First-principles data

We ran HSE06 on r2SCAN+rVV10 geometries on antipolar Pbca-ZrO2 with 12.5% of the host cations replaced by scandium and 6.25% by molybdenum (σ = 0, single SQS configuration, Zr26Sc4Mo2O64) (remark: not checked against measurements) and found that its energy difference from the polar Pca2_1 phase, E − E(Pca2_1) is 6.7 meV per formula unit.